Simulation summary

intermediate of the gas-phase ligand exchange Pt(MeCp)(CH3)3 + Al(CH3)3 → Pt(CH3)4 + Al(MeCp)(CH3)2, singlet, both breaking and forming bonds present
functional: ωB97X-D3(BJ)
Al-C distance (bond that the reaction forms): 2.06 Å
Al-C Mayer bond order (bond that the reaction forms): 1.09

the gas-phase ion-pair formation e⁻ + RhCp(PH3) → Rh(PH3)⁺ + Cp⁻ + e⁻
functional: ωB97M-V//ωB97X-D3(BJ)
remark: not checked against measurements; a ground state's spin is unsure
thermochemical threshold energy at 0 K: 7.82 eV